First-principles data

Compound	Method	Tuned short-range exact-exchange mixing parameter [%]	Wannier spread Ω of the orbital used for tuning [Å²]
zincblende ZnTe	an optimally tuned hybrid (PBE-based)	30.9	3.67